Calculated properties

Compound, System, Method, Mean Co-N bond length [Å], Shortest nonbonded H...H distance between molecules [Å], Shortest C···H contact between neighbouring molecules [Å], Shortest Si···H contact between neighbouring molecules [Å]
solid Co(tmeda)(C4H14NSi2)2 (C4H14NSi2 has SMILES C[SiH](C)[N-][SiH](C)C), "molecular solid, space group: P21/c, formula units per primitive cell: 4", rev-vdW-DF2, 2.058, 2.19, 2.87, 3.31